DFT results

We ran r2SCAN+rVV10 on the band of the bend of OH bonded to Hf and Zr (mixed with the Hf-O stretch of OH bonded to Hf and Zr; the lower in wavenumber of 2 such; one mode per cell) at the reacting site after the step Hf-O-H* + ZrCl4 → Hf-O-ZrCl3* + HCl (earlier: HfCl4 binds at O-H and loses Cl as HCl, then H2O replaces the grafted group's Cl with OH, releasing HCl (three times)) on α-cristobalite SiO2(101) with 4.9 single silanols per nm² (1.6 nm² cell) (remark: the product may have lower forms) and found that its relative contribution of the named vibration to the band is 65 %.